Calculated properties

We ran RPBE on rescaled rev-vdW-DF2 geometries on Ir(100) with one Ir atom 3.8 Å below the surface replaced by N (nitrogen relaxes away from the ideal site) (remark: the same calculation in rev-vdW-DF2 missed its lab check on pure metals; the real surface reconstructs, unlike this one) and found that its energy change on replacing one iridium atom with nitrogen drawn from gaseous NH3 less 3/2 H2, the removed atom going to solid iridium is 4.93 eV.

When substitutional Cu at the Rh site 2.3 Å below the Al/Rh-terminated RhAl(110) surface is calculated with BEEF-vdW on rescaled rev-vdW-DF2 geometries (remark: the same calculation in rev-vdW-DF2 missed its lab check on pure metals), the substitution energy E_sub (Cu on the Rh site, elemental solid reference states) is 1.64 eV and the energy change on moving the impurity to this site from an equivalent site 4.3 Å below the surface is -0.38 eV.

When Rh(110) with one Rh atom 5.2 Å below the surface replaced by Ag is calculated with rev-vdW-DF2 (remark: this method missed its lab check on pure metals), the substitution energy E_sub (Ag on the Rh site, elemental solid reference states) is 1.09 eV.

When one antimony atom incorporated on the titanium sublattice of Al3Ti at 1.3 Å below the aluminum-terminated (110) face (antimony relaxes away from the ideal site) is calculated with RPBE on rescaled rev-vdW-DF2 geometries (remark: the same calculation in rev-vdW-DF2 missed its lab check on pure metals), the energy change on replacing one titanium atom with antimony drawn from gaseous SbH3 less 3/2 H2, the removed atom going to solid titanium is 0.64 eV and the energy change on moving the impurity to this site from an equivalent site 4.0 Å below the surface is -0.70 eV.

When Zr in place of one Al atom 5.8 Å below the Al-terminated RuAl(100) surface is calculated with rev-vdW-DF2 (remark: this method missed its lab check on pure metals), the substitution energy E_sub (Zr on the Al site, elemental solid reference states) is -0.12 eV.

We ran RPBE on rescaled rev-vdW-DF2 geometries on C in place of one Al atom in the top plane of the Al/Co-terminated CoAl(110) surface (C relaxes off the site) (remark: the same calculation in rev-vdW-DF2 missed its lab check on pure metals; a host atom moved far off its site) and found that its substitutional defect formation energy (μ_C from gaseous CH4 minus 2 H2, μ_Al from bulk solid Al) is 4.21 eV and its energy change on moving the impurity to this site from an equivalent site 4.1 Å below the surface is -0.95 eV.

When one germanium atom incorporated on the tantalum sublattice of TaSi2 at 4.2 Å below the silicon-terminated (10-12) face is calculated with rev-vdW-DF2 (remark: this method missed its lab check on pure metals), the substitution energy E_sub (Ge on the Ta site, elemental solid reference states) is 4.28 eV.

When one nickel atom incorporated on the niobium sublattice of NbSi2 at 1.2 Å below the silicon-terminated (10-12) face is calculated with BEEF-vdW on rescaled rev-vdW-DF2 geometries (remark: the same calculation in rev-vdW-DF2 missed its lab check on pure metals), the substitutional formation energy referenced to ferromagnetic solid Ni and to solid Nb is 0.89 eV and the energy change on moving the impurity to this site from an equivalent site 4.1 Å below the surface is -1.46 eV.

We ran rev-vdW-DF2 on chlorine incorporated at one Si lattice site 1.5 Å beneath the IrSi(011) surface (Si-terminated) (b < a < c setting) (remark: this method missed its lab check on pure metals; metastable, as the impurity lies over 1 eV lower away from the site) and found that its E_sub (Cl from HCl(g) − ½H2(g), Si to Si(s)) is 3.93 eV.

When Al-doped Ru(0001) (one substitutional Al in the topmost layer) is calculated with rev-vdW-DF2 (remark: this method missed its lab check on pure metals), the substitution energy E_sub (Al on the Ru site, elemental solid reference states) is -1.72 eV and the energy change on moving the impurity to this site from an equivalent site 4.2 Å below the surface is -1.16 eV.

When Sn in place of one Ni atom 0.2 Å below the Al/Ni-terminated NiAl(110) surface (Sn relaxes off the site) is calculated with RPBE on rescaled rev-vdW-DF2 geometries (remark: the same calculation in rev-vdW-DF2 missed its lab check on pure metals), the substitution energy (Sn taken from solid α-Sn, Ni returned to ferromagnetic solid Ni) is 0.34 eV and the energy change on moving the impurity to this site from an equivalent site 4.2 Å below the surface is -3.23 eV.

We ran RPBE on r2SCAN geometries on amorphous Ta40W35Si25 with one W atom replaced by Ir (unweighted average over sites) (remark: not checked against measurements; a learned potential made the glass; only 2 sites gave a value) and found that its E_sub (vs. bulk Ir and bulk W) is -1.19 eV.

When N in place of one Si atom 4.5 Å below the Si-terminated hexagonal MoSi2(10-11) surface (nitrogen relaxes away from the ideal site) is calculated with RPBE on rescaled rev-vdW-DF2 geometries (remark: the same calculation in rev-vdW-DF2 missed its lab check on pure metals), the energy change on replacing one silicon atom with nitrogen drawn from gaseous NH3 less 3/2 H2, the removed atom going to solid silicon is 4.05 eV.

We ran rev-vdW-DF2 on one As atom filling a single Cu vacancy 1.0 Å beneath the Al-terminated (001) facet of CuAl2 (θ) (arsenic relaxes away from the ideal site) (remark: this method missed its lab check on pure metals) and found that its energy change on replacing one copper atom with arsenic drawn from gaseous AsH3 less 3/2 H2, the removed atom going to solid copper is -1.11 eV and its energy change on moving the impurity to this site from an equivalent site 3.5 Å below the surface is -1.65 eV.

When one carbon atom incorporated on the tungsten sublattice of tetragonal WSi2 at 1.2 Å below the silicon-terminated (112) face (carbon relaxes away from the ideal site) is calculated with RPBE on rescaled rev-vdW-DF2 geometries (remark: the same calculation in rev-vdW-DF2 missed its lab check on pure metals; a host atom moved far off its site; metastable, as a structure with a displaced host atom lies lower), the substitutional defect formation energy (μ_C from gaseous CH4 minus 2 H2, μ_W from bulk solid W) is 4.98 eV.

We ran BEEF-vdW on rescaled rev-vdW-DF2 geometries on Zn substituting for one Mo atom 0.7 Å beneath the stepped Mo(321) surface (remark: the same calculation in rev-vdW-DF2 missed its lab check on pure metals) and found that its substitution energy E_sub (Zn on the Mo site, elemental solid reference states) is -0.49 eV and its energy change on moving the impurity to this site from an equivalent site 4.0 Å below the surface is -1.04 eV.